Computed values

crystal  space group  theory  result
Sc₂IrPd₃Si₄  P-4m2, tetragonal  r2SCAN  interband part of Im ε(ω) at a photon energy of 0.5 eV 24; interband part of Im ε(ω) at a photon energy of 0.75 eV 19; interband part of Im ε(ω) at a photon energy of 1 eV 21; interband part of Im ε(ω) at a photon energy of 1.25 eV 21; interband part of Im ε(ω) at a photon energy of 1.5 eV 21; interband part of Im ε(ω) at a photon energy of 2 eV 20
FrPbSb  C2/m, monoclinic  r²SCAN+rVV10  interband part of Im ε(ω) at a photon energy of 3 eV 13; interband part of Im ε(ω) at a photon energy of 5 eV 4.7
Zr₄RhPd₃  Pm, monoclinic  r2SCAN  interband part of Im ε(ω) at a photon energy of 3 eV 14; interband part of Im ε(ω) at a photon energy of 5 eV 11
NiSnGe  F-43m, cubic  r2SCAN  interband part of Im ε(ω) at a photon energy of 3 eV 13; interband part of Im ε(ω) at a photon energy of 5 eV 7.0
La2Au4InGa3  P-4m2  r2SCAN  interband part of Im ε(ω) at a photon energy of 0.5 eV 59; interband part of Im ε(ω) at a photon energy of 0.75 eV 33; interband part of Im ε(ω) at a photon energy of 1 eV 24; interband part of Im ε(ω) at a photon energy of 1.25 eV 20; interband part of Im ε(ω) at a photon energy of 1.5 eV 20; interband part of Im ε(ω) at a photon energy of 2 eV 17
TaTe₃  P2₁/m, monoclinic  r²SCAN+rVV10  interband part of Im ε(ω) at a photon energy of 0.5 eV 33; interband part of Im ε(ω) at a photon energy of 0.75 eV 18; interband part of Im ε(ω) at a photon energy of 1 eV 19; interband part of Im ε(ω) at a photon energy of 1.25 eV 15; interband part of Im ε(ω) at a photon energy of 1.5 eV 13; interband part of Im ε(ω) at a photon energy of 2 eV 13
MgRh₂Ir  Imm2, orthorhombic  r2SCAN  interband part of Im ε(ω) at a photon energy of 3 eV 15; interband part of Im ε(ω) at a photon energy of 5 eV 5.6
SrMgZn₂Ga  Imm2, orthorhombic  r2SCAN  interband part of Im ε(ω) at a photon energy of 3 eV 9.7; interband part of Im ε(ω) at a photon energy of 5 eV 3.6
AgSn  P2₁/m, monoclinic  r2SCAN  interband part of Im ε(ω) at a photon energy of 0.5 eV 69; interband part of Im ε(ω) at a photon energy of 0.75 eV 53; interband part of Im ε(ω) at a photon energy of 1 eV 37; interband part of Im ε(ω) at a photon energy of 1.25 eV 31; interband part of Im ε(ω) at a photon energy of 1.5 eV 24; interband part of Im ε(ω) at a photon energy of 2 eV 19
K4PdO4  I4/m  r2SCAN  interband part of Im ε(ω) at a photon energy of 0.5 eV 0.97; interband part of Im ε(ω) at a photon energy of 0.75 eV 0.11; interband part of Im ε(ω) at a photon energy of 1 eV 6.3; interband part of Im ε(ω) at a photon energy of 1.25 eV 7.6; interband part of Im ε(ω) at a photon energy of 1.5 eV 2.4; interband part of Im ε(ω) at a photon energy of 2 eV 6.0
MgNi₂Al₂  P4/mbm, tetragonal  r2SCAN  interband part of Im ε(ω) at a photon energy of 3 eV 13; interband part of Im ε(ω) at a photon energy of 5 eV 9.1
Y₂RuAu  P4/mmm, tetragonal  r2SCAN  interband part of Im ε(ω) at a photon energy of 0.5 eV 41; interband part of Im ε(ω) at a photon energy of 0.75 eV 30; interband part of Im ε(ω) at a photon energy of 1 eV 22; interband part of Im ε(ω) at a photon energy of 1.25 eV 20; interband part of Im ε(ω) at a photon energy of 1.5 eV 16; interband part of Im ε(ω) at a photon energy of 2 eV 12
CaIn₂Ga  P4/mmm, tetragonal  r2SCAN  interband part of Im ε(ω) at a photon energy of 0.5 eV 58; interband part of Im ε(ω) at a photon energy of 0.75 eV 55; interband part of Im ε(ω) at a photon energy of 1 eV 54; interband part of Im ε(ω) at a photon energy of 1.25 eV 44; interband part of Im ε(ω) at a photon energy of 1.5 eV 31; interband part of Im ε(ω) at a photon energy of 2 eV 15
ordered Mg₇In₀.₅Al₀.₅  P4/mmm, tetragonal  r2SCAN  interband part of Im ε(ω) at a photon energy of 0.5 eV 118; interband part of Im ε(ω) at a photon energy of 0.75 eV 72; interband part of Im ε(ω) at a photon energy of 1 eV 52; interband part of Im ε(ω) at a photon energy of 1.25 eV 42; interband part of Im ε(ω) at a photon energy of 1.5 eV 23; interband part of Im ε(ω) at a photon energy of 2 eV 11
TiV₅Au₂  P-4m2, tetragonal  r2SCAN  interband part of Im ε(ω) at a photon energy of 3 eV 16; interband part of Im ε(ω) at a photon energy of 5 eV 7.2
MgRu₅Si₄  P4/mmm, tetragonal  r2SCAN  interband part of Im ε(ω) at a photon energy of 3 eV 14; interband part of Im ε(ω) at a photon energy of 5 eV 6.6
Ca₂Ir₃PtSn₄  P-4m2, tetragonal  r2SCAN  interband part of Im ε(ω) at a photon energy of 0.5 eV 81; interband part of Im ε(ω) at a photon energy of 0.75 eV 54; interband part of Im ε(ω) at a photon energy of 1 eV 44; interband part of Im ε(ω) at a photon energy of 1.25 eV 34; interband part of Im ε(ω) at a photon energy of 1.5 eV 26; interband part of Im ε(ω) at a photon energy of 2 eV 12
SrZnBi₂  Pnma, orthorhombic  r²SCAN+rVV10  interband part of Im ε(ω) at a photon energy of 3 eV 20; interband part of Im ε(ω) at a photon energy of 5 eV 8.3
Ca₂Ag₆P₅  I4/mmm, tetragonal  r2SCAN  interband part of Im ε(ω) at a photon energy of 3 eV 10; interband part of Im ε(ω) at a photon energy of 5 eV 8.7
TaVGe  Pnma  r2SCAN  interband part of Im ε(ω) at a photon energy of 0.5 eV 74; interband part of Im ε(ω) at a photon energy of 0.75 eV 52; interband part of Im ε(ω) at a photon energy of 1 eV 38; interband part of Im ε(ω) at a photon energy of 1.25 eV 32; interband part of Im ε(ω) at a photon energy of 1.5 eV 29; interband part of Im ε(ω) at a photon energy of 2 eV 20
TiV₂W  F-43m, cubic  r2SCAN  interband part of Im ε(ω) at a photon energy of 3 eV 19; interband part of Im ε(ω) at a photon energy of 5 eV 13
Ca₃Au₂Ge  Cmmm, orthorhombic  r2SCAN  interband part of Im ε(ω) at a photon energy of 0.5 eV 77; interband part of Im ε(ω) at a photon energy of 0.75 eV 39; interband part of Im ε(ω) at a photon energy of 1 eV 25; interband part of Im ε(ω) at a photon energy of 1.25 eV 19; interband part of Im ε(ω) at a photon energy of 1.5 eV 14; interband part of Im ε(ω) at a photon energy of 2 eV 9.2
BiIn₂Se₄  Imma, orthorhombic  r²SCAN+rVV10  interband part of Im ε(ω) at a photon energy of 0.5 eV 6.7; interband part of Im ε(ω) at a photon energy of 0.75 eV 3.0; interband part of Im ε(ω) at a photon energy of 1 eV 1.3; interband part of Im ε(ω) at a photon energy of 1.25 eV 1.2; interband part of Im ε(ω) at a photon energy of 1.5 eV 2.0; interband part of Im ε(ω) at a photon energy of 2 eV 3.5
Ni₈B₂As  C2/m, monoclinic  r2SCAN  interband part of Im ε(ω) at a photon energy of 0.5 eV 91; interband part of Im ε(ω) at a photon energy of 0.75 eV 52; interband part of Im ε(ω) at a photon energy of 1 eV 42; interband part of Im ε(ω) at a photon energy of 1.25 eV 36; interband part of Im ε(ω) at a photon energy of 1.5 eV 29; interband part of Im ε(ω) at a photon energy of 2 eV 20
CaAgAu  Imm2  r2SCAN  interband part of Im ε(ω) at a photon energy of 0.5 eV 68; interband part of Im ε(ω) at a photon energy of 0.75 eV 26; interband part of Im ε(ω) at a photon energy of 1 eV 12; interband part of Im ε(ω) at a photon energy of 1.25 eV 12; interband part of Im ε(ω) at a photon energy of 1.5 eV 15; interband part of Im ε(ω) at a photon energy of 2 eV 16
WNiIr₂  Pmmm, orthorhombic  r2SCAN  interband part of Im ε(ω) at a photon energy of 3 eV 29; interband part of Im ε(ω) at a photon energy of 5 eV 9.4
Ti₂WZn  P4/mmm, tetragonal  r2SCAN  interband part of Im ε(ω) at a photon energy of 3 eV 20; interband part of Im ε(ω) at a photon energy of 5 eV 9.4
ZrCu₆Al₆  Immm, orthorhombic  r2SCAN  interband part of Im ε(ω) at a photon energy of 0.5 eV 65; interband part of Im ε(ω) at a photon energy of 0.75 eV 40; interband part of Im ε(ω) at a photon energy of 1 eV 28; interband part of Im ε(ω) at a photon energy of 1.25 eV 26; interband part of Im ε(ω) at a photon energy of 1.5 eV 27; interband part of Im ε(ω) at a photon energy of 2 eV 20
Y₂Ir₂Si₂C  C2/m, monoclinic  r2SCAN  interband part of Im ε(ω) at a photon energy of 0.5 eV 27; interband part of Im ε(ω) at a photon energy of 0.75 eV 31; interband part of Im ε(ω) at a photon energy of 1 eV 31; interband part of Im ε(ω) at a photon energy of 1.25 eV 27; interband part of Im ε(ω) at a photon energy of 1.5 eV 17; interband part of Im ε(ω) at a photon energy of 2 eV 11
Ti3Fe2Ag  P4/mmm  r2SCAN  interband part of Im ε(ω) at a photon energy of 0.5 eV 79; interband part of Im ε(ω) at a photon energy of 0.75 eV 53; interband part of Im ε(ω) at a photon energy of 1 eV 33; interband part of Im ε(ω) at a photon energy of 1.25 eV 24; interband part of Im ε(ω) at a photon energy of 1.5 eV 23; interband part of Im ε(ω) at a photon energy of 2 eV 19
La3ZnO  Imma  r²SCAN+rVV10  interband part of Im ε(ω) at a photon energy of 3 eV 6.6; interband part of Im ε(ω) at a photon energy of 5 eV 4.7
Ca2Ag3AlGe4  P-4m2  r2SCAN  interband part of Im ε(ω) at a photon energy of 3 eV 19; interband part of Im ε(ω) at a photon energy of 5 eV 5.9